r2SCAN on HSE06 geometries predicts that interstitial Hf in monoclinic HfO2 in P21/c (charge +1, spin 1/2, about C1 symmetry, nucleus: O with 4 Hf at 2.11 to 2.25 Å, 2.24 Å from the atom with the most spin) has an electric quadrupole interaction constant eQV_zz/h of O-17 of 2.00 MHz and a Voronoi spin population of the atom of 0.036 electrons. PBEsol on HSE06 geometries gives Zn on Si's site in alpha-quartz SiO2 in P3221 (charge -1, spin 1/2, about C2 symmetry, nucleus: O with 1 Si at 1.59 Å and 1 Zn at 1.86 Å, with the most spin, mean of 4 alike) (remark: the sign means little, as η is near 1) an electric quadrupole interaction constant eQV_zz/h of O-17 of 4.15 MHz.